Computed values

[rev-vdW-DF2] Mo(CH2CHCH2)4 adsorbed on the Mo (110) facet: closest C(ads)–Mo(surf) contact = 2.18 angstrom, closest H(ads)–Mo(surf) contact = 2.02 angstrom, longest Mo-C bond length in the adsorbate = 2.27 angstrom, r_max(C–C), adsorbate-internal bonds = 1.52 angstrom, longest C-H bond length in the adsorbate = 1.18 angstrom